Calculated properties

| Crystal | Space group | Case | Functional | Result |
|---|---|---|---|---|
| hcp Ag | P63/mmc | - | GFN1-xTB (tight binding) | minimum optical phonon frequency ω_min at the Γ point (imaginary modes negative) 63.77 1/cm |
| Sr2BN2Br | R-3m | (0001) biaxial strain, ε = -1% | PBEsol | minimum optical phonon frequency ω_min at the Γ point (imaginary modes negative) 53.41 1/cm; average electronic part of the relative permittivity 3.712; mean long-wavelength refractive index 1.927; Δn (ne − no) 0.093 |
| L12 ScGa3 | Pm-3m | - | PET-OMAD-S (machine-learned potential) | minimum optical phonon frequency ω_min at the Γ point (imaginary modes negative) 123.8 1/cm |
| hcp Ru | P63/mmc | (11-20) biaxial strain, ε = -3.6% | EAM (force field) | minimum optical phonon frequency ω_min at the Γ point (imaginary modes negative) 91.80 1/cm |
| Sc4VN5 | R-3m | - | MACE-MPA-0 (machine-learned potential) | minimum optical phonon frequency ω_min at the Γ point (imaginary modes negative) 90.49 1/cm |
| LiFeN | P63mc | +0.75% uniaxial deformation along [0001] | vdW-DF-C09 | minimum optical phonon frequency ω_min at the Γ point (imaginary modes negative) 76.67 1/cm |
| Pb2CGe | P-4m2 | - | PET-OMAD-S (machine-learned potential) | minimum optical phonon frequency ω_min at the Γ point (imaginary modes negative) 50.56 1/cm |
| wurtzite InN | P63mc | (11-20) biaxial strain, ε = -1% | SevenNet-l3i5+D3(BJ) (machine-learned potential) | minimum optical phonon frequency ω_min at the Γ point (imaginary modes negative) 84.41 1/cm |